| Crystal | Symmetry | System | Functional | Remark | Work function [eV] |
|---|---|---|---|---|---|
| KAgF5 | - | (100) film, about 13 Å thick (on the ordered crystal's own axes) | HSE06 | - | 9.26 |
| InPd3(311) slab | Pm-3m | 6.0-Å-thick slab | PBEsol | - | 4.60 |
| Nb2TaC3(100) slab | P4/nmm | 6.3-Å-thick slab | SG4 | - | 3.95 |
| Rh8Ti | - | thin (110)-oriented layer, film thickness ~11 Å, {100}-oriented with respect to the parent cubic axes | HSE06 | - | 4.74 |
| Ti4HfC2N3(001) slab | C2/m | 14.5-Å-thick slab | HSE06 | - | 3.69 |
| ZrHfSbAs(11-20) slab | P-6m2 | 7.7-Å-thick slab | r²SCAN | - | 4.09 |
| Ta4W5 | I4/mmm | (101) surface, 6.1 Å film | HSE06 | - | 4.07 |
| In5P4As | I-4 | (100) surface, 4.7 Å film | HSE06 | doubtful | 4.28 |
| HfCoAs | Pnma | (100) surface, 9.6 Å film | LDA | - | 4.75 |
| Al2RhIr(110) slab | Fm-3m | 4.2-Å-thick slab | r2SCAN+SOC | - | 4.96 |
| YScAuAg | P4mm | (110) surface, 4.9 Å film | r²SCAN | - | 3.43 |
| Rh2Ru(11-20) slab | P-3m1 | 4.0-Å-thick slab | BLYP | - | 3.88 |
| Rh3MnSc2(100) slab | Cmmm | 6.5-Å-thick slab | r²SCAN | - | 4.21 |
| MgSrGe(001) slab | Pnma | 12.7-Å-thick slab | PBEsol | - | 2.41 |
| TiHf2Te6 | C2/m | two-dimensional structure, 1-layer slab | HSE06+D3(BJ) | - | 4.76 |
| YbCu2Si2 | - | (100) film, about 8 Å thick, with Au for the outermost Cu | PBEsol | - | 4.38 |
| Sn4CuCo2(10-11) slab | R-3m | 10.5-Å-thick slab | PBEsol | - | 4.39 |
| WV6O12(10-11) slab | R-3 | 11.2-Å-thick slab | PBEsol | - | 4.22 |
| Bi2Sr2O2Te3(010) slab | C2/m | 6.4-Å-thick slab | PBEsol | - | 3.94 |
| PuTe2(001) slab | P4/nmm | 8.7-Å-thick slab | r²SCAN | - | 4.50 |
| SrCaGe | P-62m | (10-10) surface, 13.9 Å film | PBEsol | - | 2.33 |
| Ni2Hf3Si4(010) slab | C2/m | 7.8-Å-thick slab | PBEsol | - | 4.49 |
| Pt4Cu3Al3 | P3m1 | (11-20) surface, 6.2 Å film | WC | - | 4.67 |
| Ni3W(10-10) slab | P6_3/mmc | 8.7-Å-thick slab | PBEsol | - | 4.99 |
| SnCoRhTi(110) slab | F-43m | 4.4-Å-thick slab | r²SCAN | not the ground state; doubtful | 4.42 |
| PtFe5(11-20) slab | R-3m | 7.7-Å-thick slab | PBEsol | not the ground state | 4.28 |
| MgRuIrSn | F-43m | (110) surface, 8.9 Å film | PBEsol | - | 4.54 |
| Pt6Cr2B | - | thin (111)-oriented layer, approximately 14 Å thick, indexed in the unit cell of the ordered structure | HSE12 | - | 5.64 |
| HfTi2N | Cmmm | (100) surface, 4.6 Å film | r2SCAN+SOC | - | 4.15 |
| Ti2CF2 | - | two-dimensional structure | r²SCAN | - | 4.63 |
| Ga4Cu4Ca3(100) slab | I-43m | 11.2-Å-thick slab | HSE06 | - | 4.19 |
| Ga2Zn2Mn3(100) slab | C2/m | 4.5-Å-thick slab | HSE06 | doubtful | 4.14 |